DFT results

According to DFT-r2SCAN, AlGa3Co4 in I4/mmm has a volume per atom of 11.6 A^3/atom. According to G₀W₀@r2SCAN, silicon monoselenide in P2_1/c (start: r²SCAN) has a lowest direct r2SCAN+G0W0 bandgap of 1.48 eV and a difference between the direct and fundamental band gaps (G0W0 from r2SCAN) of 0.00 eV.